Simulation summary

compound; symmetry; system; theory; remark; result
PbSrSSe; R3m; with the lattice vectors of SrCaSSe; DFT-PBEsol; -; "VRH shear modulus G 32.79 GPa; Hill-averaged Young's modulus 85.12 GPa; elastic tensor component C11 110.7 GPa; elastic tensor component C12 38.60 GPa; elastic tensor component C13 59.28 GPa"
InCoS2; P63/mmc; -; DFT-PBEsol; -; near-Fermi-level density of states (DOS, window half-width ≈ 0.2 eV) 0.512 states/eV per atom
YZrCo2; P4/mmm; -; DFT-HSE06; -; "near-Fermi-level density of states (DOS, window half-width ≈ 0.2 eV) 0.449 states/eV per atom; spin polarisation near the Fermi level 21.75 %; maximum local spin moment 1.695 μB"
Na5H4F; R-3m; +1% equibiaxial strain in (0001); vdW-DF; -; computed band gap E_g 3.90 eV
intermetallic Mn5Fe2Co7; P4/mmm; -; MEAM (force field); -; "elastic tensor component C44 105.5 GPa; ν (Hill average) 0.388; polycrystalline longitudinal sound velocity 5.458 km/s; polycrystalline transverse sound velocity 2.339 km/s; Debye temperature Θ_D from the average sound velocity 349.1 K"
intermetallic Hf3TiFe8; R3m; -; DFT-r2SCAN; doubtful; mean atomic volume 14.2 Å³/atom
La2ScAlO6 (lanthanum scandium aluminum oxide); I4/m; -; MACE-MPA-0+D3(BJ) (machine-learned potential); without LO-TO splitting; maximum zone-center phonon frequency (no LO-TO splitting) 719 cm-1
GaHg2AgSe3S; Cm; -; DFT-HSE06; -; computed band gap E_g 0.75 eV